{"compound": "As₂ScTi₃", "space_group": "I4mm", "system": "V_Sc⁰ center, supercell size: 30 atoms, reference: pure elements", "method": "PET-OMat-S (machine-learned potential)", "defect formation energy [eV]": 2.89}
{"compound": "BaCa3Al8", "space_group": "P3m1", "system": "Ti substituting for Ca (next to 12 Al, 3 Ba and 1 Ca), 1 in 9", "method": "r2SCAN", "remark": "doubtful: the run may have ended in a false, metastable or unconverged electronic or spin state", "density of states within about 0.4 eV of the Fermi level [states/eV per atom]": 0.487, "net spin moment of the cell [μB]": 0.029, "largest spin moment on one atom [μB]": 0.022}